First-principles data

With r2SCAN + Landauer transport, we obtain for substitutional Ti on Al sites at the Σ3 (111)[1-10] STGB in CsCl-structured NiAl (GB solute coverage = 1.76 atoms nm⁻²) (remark: this method missed its lab check on pure metals' clean boundaries; may not be converged) a solute contribution to the specific grain boundary resistance of 0.121 fΩ m², an area-normalized resistance of 0.821 fΩ m², an average probability of electron reflection of 47.0 % and a G/A (Landauer) of 0.5728 ×10¹⁵ S/m².

Calculations on the surface step WF2* + H* ⟶ WF* + HF* on tetragonal WSi2(112) terminated by Si with RPBE//rev-vdW-DF2 (remark: the saddle is only one stage's, and another may be higher; DFT didn't follow the whole path) yield an activation energy E_a (reference: reactants adsorbed separately) of 1.28 eV.